[r2SCAN] Co₃Ni₃Cu₄ (space group P3m1), Ir-on-Co substitution (next to 9 Co and 3 Cu), Ir doping level: 16.7%: lattice parameter a = 2.518 Å, lattice parameter c = 20.45 Å, mean dopant-site bond length (CN = 12) = 2.578 Å, ΔV/V (per-atom volumes) = 2.903 %
[rev-vdW-DF2] TaMoS2Te2, W substituting for Ta in a sheet, 1 in 6 (remark: doubtful): electron work function = 4.95 eV
[r2SCAN] Cd6S5Se (space group C222): Debye temperature derived from elastic moduli = 210.0 K
[GAM] TiMnSb (space group P4/nmm): density of states N(E) averaged over approximately E_F ± 0.2 eV = 0.603 states/eV per atom, Hill-averaged shear modulus G_H = 42.92 GPa, VRH Young's modulus = 111.1 GPa, elastic constant C11 = 175.7 GPa, elastic constant C12 = 53.79 GPa, elastic constant C13 = 46.13 GPa